{"formula": "orthorhombic CaYPdPt", "sg": "Amm2", "xc": "r²SCAN", "zz component of the Pd electric-field-gradient tensor in its principal axis system [×10²¹ V/m²]": 4.94, "electric field gradient asymmetry η at the palladium nucleus": 0.91, "unsigned quadrupole coupling constant (QCC) of Pd [MHz]": 78.9, "highest pure quadrupole resonance frequency of palladium [MHz]": 21.2}